First-principles data

formula & system & functional & remark & kinetic energy of the scattered Xe [eV] & ratio of outgoing to incoming kinetic energy for scattered xenon [%] & angle of emergence of the backscattered Xe from the normal [°] & scattering angle of reflected Xe relative to the incident direction [°] \\
\hline
bare Pt(111) & one impact of a neutral 14.3 eV Xe atom, incident at 45° from the normal, on a line that passes 1.61 Å from Pt at the top and 0.84 Å from Pt at the top, slab at 0 K & r²SCAN molecular dynamics & not checked against measurements; one trajectory, not a mean & 9.55 & 66.8 & 61 & 74 \\